Task: estimate the PBEsol result for the (010) surface plane of gallium aluminum arsenide (GaAl<sub>2</sub>As<sub>3</sub>) in Pmn2<sub>1</sub> (thickness t = 12.1 Å).
Answer: IP 5.14 eV

Q: What does r2SCAN+D3(BJ) give for the (11-20) surface of Li3CuCl4 in R3m (3.8 Å film)?
A: The IP is 6.07 eV.

Q: What does HSE06 give for Li<sub>2</sub>TeF<sub>6</sub>(10-11) in P-31m (thickness t = 9.6 Å)?
A: The IP is 7.99 eV.

Q: What does vdW-DF3-opt2 give for the (010) surface plane of scandium aluminum nitride (Sc<sub>5</sub>AlN<sub>6</sub>) in Cmmm (thickness t = 13.2 Å)?
A: The IP is 3.63 eV.

Q: What does PBEsol give for the (100) surface plane of calcium titanium nitride (CaTiN<sub>2</sub>) in Pmmn (thickness t = 5.4 Å)?
A: The IP is 3.61 eV.

Task: estimate the LDA result for InAl<sub>3</sub>As<sub>3</sub>Sb(010) in Cm (thickness t = 6.3 Å).
Answer: IP 5.31 eV

Q: What does HISS give for the (100) surface plane of silver mercury aluminum sulfide (AgHg<sub>2</sub>AlS<sub>4</sub>) in I-42m (thickness t = 14.4 Å)?
A: The IP is 7.40 eV.

Task: estimate the HSE06 result for Te substituting for Se (site 2 of 3) in a sheet of Mo<sub>2</sub>SSe<sub>3</sub> (1/18 substitution) (remark: doubtful).
Answer: IP 6.08 eV